Calculated properties

Q: What does PET-OMAD-S (machine-learned potential) give for PtS (platinous sulfide) in P4_2/mmc ((001) plane strained biaxially by -0.75%)?
A: The lowest zone-center optical phonon frequency (negative if imaginary) is 105.2 1/cm.

Q: What does DFT (PBEsol) give for Y4Zn4AlPb in P4/m (-2.4% biaxial strain in the (100) plane)?
A: The atomic volume is 21 Å^3/atom.

Q: What does DFT-LDA give for Ta2ZrS2Se4 in P3m1?
A: The atomic volume is 21 Å^3/atom.

Task: estimate the DFT-LDA result for Ta2MoTe6 in C2/m (remark: doubtful: it includes the strain energy of another functional's geometry).
Answer: formation enthalpy -0.3 eV per atom

Task: estimate the PET-OMAD-S (machine-learned potential) result for BaIn4Bi2 in C2/m (remark: doubtful: it relaxed to a cell whose proportions differ from the given one's by over 8%).
Answer: bulk modulus K 32 GPa

Q: What does rVV10 give for C11H24Cl6Al2Te2 in P-1?
A: The calculated min. direct gap is 3.870 eV.

Q: What does SevenNet-0 (machine-learned potential) give for LiNbPt2 in P4/mmm ((001) plane strained biaxially by +2%)?
A: The atomic volume is 16 Å^3/atom.

Task: estimate the r2SCAN meta-GGA result for Ru3Ir3Co in Cm (120° spin spiral) (remark: doubtful).
Answer: relative energy vs. the run started with all spins parallel 220.1 meV per Co atom

Q: What does DFT (PBEsol) give for SrMgPd4Sn2 in R-3m?
A: The calculated band gap is 0.0 eV.

Task: estimate the r2SCAN meta-GGA result for Co4CuSe8 in F-43m (-0.5% biaxial strain in the (111) plane).
Answer: length of lattice vector a 9.863 Å, density ρ 6.445 g/cm³, avg. NN distance r_NN 2.339 Å, shortest Se nearest-neighbour distance 2.331 Å, longest Se–neighbour distance in the first coordination sphere 2.388 Å and perpendicular strain ε_⊥ along the (111) normal 0.584 %

Q: What does HSE06 hybrid DFT give for Rb2PdF3I in Amm2?
A: The density ρ is 4.456 g/cm³, the avg. NN distance r_NN is 2.330 Å, the length of lattice vector a is 4.001 Å, the cell length b is 10.70 Å, the c lattice constant is 8.029 Å and the Rb-site bond length averaged over the 6 nearest neighbours is 2.972 Å.

Q: What does HSE06 hybrid DFT give for LiBa2Fe2N3 in C2/c?
A: The calculated band gap is 1.8 eV.

Q: What does r2SCAN meta-GGA give for MgZn3Hg2Te6 in C2 ((001) plane strained biaxially by -1.6%)?
A: The calculated band gap is 1.1 eV.

Task: estimate the HLE17 result for Ga2Al3AsSb4 in Cm (-2% uniaxial strain along [010]).
Answer: reciprocal of the direction-averaged inverse hole effective mass 0.136 m₀

Q: What does HSE06 hybrid DFT give for Ti2P2O9 in P2_1/c (uniaxially strained by -1.6% along [010])?
A: The calculated band gap is 4.9 eV.

Q: What does evGW0@PBEsol give for K8NaLi3Sb4 in Imm2?
A: The calculated band gap is 1.2 eV.